Relaxed structures from a DFT study of interstitial Ir in Si3N4 (P63/m)

They can include metastable forms, forms that only their symmetry keeps from distorting, and reference structures, such as a clean host or a free molecule. Many lattices were held, and may come from another functional. Learned potentials proposed many of the starting structures, and made any amorphous part.

A supercell with the defect (1 Ir, 96 N and 72 Si atoms, charge +3), relaxed in r2SCAN:
169
Lattice="0 -13.173 0 11.4082 -6.5865 0 -3.8027 6.5865 11.6245" pbc="T T T"
N 8.634 -15.379 0.712
Si 5.39 -14.681 0.719
Si 10.019 -14.338 0.719
N 5.18 -12.961 0.712
N 9.002 -11.179 0.712
Si 7.408 -10.501 0.719
N -0.016 -8.809 0.697
N 4.835 -8.758 0.723
N 7.636 -8.782 0.697
Si 1.586 -8.121 0.73
Si 6.24 -7.739 0.73
N 1.405 -6.394 0.723
N 5.168 -4.606 0.723
Si 3.582 -3.9 0.73
N 3.787 -2.169 0.697
N 1.406 -11.172 0.762
Si -0.182 -10.515 0.782
Si 9.197 -8.073 0.782
N 8.972 -6.37 0.762
N 1.03 -2.217 0.762
Si 2.393 -1.172 0.782
N 10.392 -17.604 2.195
Si 7.807 -15.844 2.173
N 6.227 -15.133 2.159
N 2.375 -13.371 2.195
N 9.993 -13.386 2.159
Si 5.191 -12.011 2.173
Si 9.819 -11.663 2.173
Si 2.233 -11.641 2.222
N 3.816 -10.968 2.181
N 6.597 -11 2.159
Si 4.019 -9.249 2.184
N 2.425 -8.562 2.175
N 10.049 -8.544 2.195
N 6.203 -6.791 2.176
Si 1.389 -5.442 2.184
Si 8.965 -5.419 2.222
Si 6.001 -5.068 2.184
N 0.001 -4.406 2.181
N 2.781 -4.407 2.175
N 7.592 -4.384 2.181
Si 0.21 -2.699 2.222
N 8.624 -15.351 3.617
Si 5.39 -14.691 3.614
Si 10.028 -14.333 3.614
N 5.209 -12.966 3.617
N 8.983 -11.202 3.617
Si 7.399 -10.496 3.614
N 0.001 -8.785 3.62
N 4.824 -8.758 3.633
N 7.608 -8.78 3.62
Si 1.595 -8.108 3.634
Si 6.225 -7.738 3.634
N 1.411 -6.386 3.633
N 5.173 -4.616 3.633
Si 3.589 -3.914 3.634
N 3.799 -2.195 3.62
N 1.379 -11.198 3.654
Si -0.207 -10.499 3.654
Si 9.196 -8.103 3.654
N 9.008 -6.38 3.654
N 1.02 -2.181 3.655
Si 2.419 -1.158 3.654
Si 5.186 -12.015 5.064
Si 2.215 -11.655 5.104
N 3.806 -10.978 5.098
N 6.585 -10.992 5.063
Si 4.016 -9.259 5.084
N 2.432 -8.557 5.085
N -1.402 -6.793 5.064
N 6.195 -6.788 5.085
Si 1.381 -5.435 5.084
Si 8.986 -5.427 5.104
Si -1.59 -5.07 5.064
Si 6.011 -5.065 5.084
N -0.002 -4.393 5.098
N 2.782 -4.415 5.085
N 7.605 -4.388 5.098
Si 0.207 -2.677 5.104
Si 7.812 -2.674 5.064
N -1.377 -1.971 5.101
N 6.226 -1.975 5.064
N 2.396 -0.207 5.101
N -1.019 2.178 5.101
N 8.621 -15.328 6.523
N 5.23 -12.975 6.523
N 8.964 -11.215 6.523
Si -0.202 -10.501 6.546
Si 7.395 -10.474 6.496
N 0.014 -8.789 6.538
N 4.824 -8.766 6.543
N 7.604 -8.767 6.538
Si 1.604 -8.105 6.534
Si 9.195 -8.097 6.546
Si -1.36 -7.754 6.496
Si 6.217 -7.731 6.534
N 1.403 -6.381 6.543
N 5.18 -4.611 6.543
Si 3.587 -3.924 6.534
N 3.79 -2.204 6.538
Si 5.373 -1.532 6.496
Si 2.415 -1.161 6.546
N 1.378 -11.213 6.559
N 9.021 -6.373 6.559
N 1.009 -2.173 6.559
Si 5.213 -12.003 7.936
Si -1.593 -5.1 7.936
Si 7.788 -2.657 7.936
N 3.818 -11.005 8.021
N 6.576 -10.956 7.956
Si 4.023 -9.274 7.989
N 2.438 -8.567 7.995
N -1.367 -6.803 7.956
N 6.2 -6.778 7.995
Si 1.364 -5.434 7.989
Si 6.021 -5.051 7.989
N -0.032 -4.39 8.022
N 2.77 -4.415 7.995
N 7.622 -4.364 8.022
Si 0.198 -2.672 7.999
N -1.397 -1.994 8.007
N 6.2 -2.001 7.956
N 2.426 -0.212 8.007
Si -2.413 1.164 8
Si 2.215 1.508 7.999
N -1.028 2.206 8.007
Si 7.354 -10.453 9.395
N 4.849 -8.796 9.447
Si 1.604 -8.108 9.436
Si -1.321 -7.728 9.395
Si 6.219 -7.73 9.436
N 1.365 -6.388 9.447
N 5.194 -4.574 9.447
Si 3.585 -3.923 9.436
Si 5.375 -1.578 9.395
N -0.002 -8.786 9.46
N 7.609 -8.782 9.459
N -2.557 -4.828 9.453
N 1.012 -2.173 9.452
N 3.8 -2.192 9.46
Si -2.202 -1.505 9.452
Si 2.405 -1.154 9.452
N -2.39 0.209 9.452
N 5.46 0.2 9.453
N 1.376 1.964 9.452
Si -0.203 2.659 9.452
N -2.904 4.629 9.453
Ir 7.605 -13.173 10.172
N 6.706 -11.216 10.89
N 3.805 -10.974 10.883
Si 4.006 -9.245 10.891
N 2.426 -8.55 10.891
N -1.657 -6.786 10.89
N 6.192 -6.796 10.891
Si 1.398 -5.433 10.891
Si 6.004 -5.081 10.891
Si -1.573 -5.009 10.948
N 0.002 -4.394 10.883
N 2.79 -4.414 10.891
N 7.602 -4.391 10.883
Si 0.218 -2.665 10.906
N -1.391 -2.012 10.896
N 6.359 -1.758 10.89
N 2.438 -0.198 10.896
Si -2.417 1.144 10.906
Si 5.124 1.142 10.948
Si 2.199 1.521 10.906
N -1.046 2.209 10.896
Si -3.551 3.867 10.948
